Simulation summary

Calculations on the recoil ejection of F from the surface of surface of amorphous HfO2, initially bare, where 0.8 O per nm² are each replaced by 2 F (kick along the outward normal to the F atom, which has 2 F-Hf bonds to the surface and lies 0.57 Å below the highest atom, 1.19 nm² cell at 0 K, one trajectory after a recoil of 9.467 eV) with r2SCAN molecular dynamics (remark: the fragment may still share charge with the slab where its flight was stopped; a learned potential made the glass) yield a pull-back force on F at 5.58 fs of 2.57 eV/Å, a pull-back force on F at 11.57 fs of 2.93 eV/Å, a pull-back force on F at 17.05 fs of 2.63 eV/Å, a pull-back force on F at 24.31 fs of 2.12 eV/Å, a pull-back force on F at 32.37 fs of 1.61 eV/Å and a pull-back force on F at 41.22 fs of 1.13 eV/Å.